DFT results

Within r2SCAN, orthorhombic GdCo2Ga [Pmma] is found to have a crystal density of 8.63 g/cm3, an energy above the convex hull of competing phases of 35 meV atom⁻¹, an E_coh of 4.40 eV atom⁻¹ and a D(E_F) of 0.71 per eV per atom.